Calculated properties

antiperovskite Ca3PbO (Pm-3m) / r2SCAN+rVV10 / bulk modulus K: 60 GPa
F2 Hg3 S2 (I213) / r2SCAN+rVV10 / bulk modulus K: 48 GPa
KLiF2 (P4/nmm) / r2SCAN+rVV10 / bulk modulus K: 49 GPa
Li3 Mg2 O6 Sb1 (C2/m) / r2SCAN+rVV10 / bulk modulus K: 113 GPa
Al8Sb7N (C2) / r2SCAN+rVV10 / bulk modulus K: 66 GPa
Ca2 K3 O6 Ta1 (C2/m) / r²SCAN / bulk modulus K: 85 GPa
La8 O32 V7 W1 (P1) / PBEsol / bulk modulus K: 109 GPa
Si3 Sr2 Zn1 (Fmmm) / r²SCAN / bulk modulus K: 62 GPa